{"compound": "Cu3Hf", "space_group": "Pmmn, #59", "method": "SOGGA", "D(E) averaged from about 0.4 eV below to about 0.4 eV above E_F [states/eV per atom]": 0.462}
{"compound": "NbRh2Ru4Ta", "space_group": "Pmm2, #25", "system": "neutral ruthenium vacancy (V_{Ru}) (site 4 of 4), 32-site supercell, all Δμ = 0 relative to the elemental phases", "method": "MS-B86bl", "remark": "doubtful: it includes the strain energy of another functional's geometry", "defect formation enthalpy ΔH_f [eV]": 2.42}
{"compound": "MgO6Ta2", "space_group": "P42/mnm, #136", "system": "tin incorporated on the tantalum sublattice (Sn_{Ta}), 1 out of 8", "method": "r²SCAN", "a-axis length [Å]": 4.732, "c-axis length [Å]": 9.231, "mean distance between the dopant and its 6 nearest neighbours [Å]": 2.053, "relative change in volume per atom [%]": 0.776}
{"compound": "CuIn4Pt2", "space_group": "R-3m, #166", "system": "(10-11) surface, film thickness 11.0 Å", "method": "HSE", "remark": "doubtful: it includes the strain energy of another functional's geometry", "surface energy γ [J m⁻²]": 0.77}
{"compound": "Hf3CoGa3", "space_group": "C2/m", "system": "(100) surface, 9.3 Å film", "method": "PET-OMat-S (machine-learned potential)", "surface energy γ [J m⁻²]": 1.75}
{"compound": "Ag4Pd5Pt", "space_group": "P4/mmm, #123", "system": "(110) surface, film thickness 3.9 Å", "method": "HSE12s", "remark": "doubtful: it includes the strain energy of another functional's geometry", "surface energy γ [J m⁻²]": 1.22}
{"compound": "1T-ZrTe2", "space_group": "P-3m1", "system": "Ca substituting for Zr, 1 in 9", "method": "r2SCAN+rVV10", "a-axis length [Å]": 4.032, "c-axis length [Å]": 6.652, "mean distance between the dopant and its 6 nearest neighbours [Å]": 3.052, "relative change in volume per atom [%]": 1.242}
{"compound": "HOSeY", "space_group": "P21/m, #11", "system": "(010) surface, film thickness 5.9 Å", "method": "HISS", "conduction band minimum below the vacuum level [eV]": 1.95}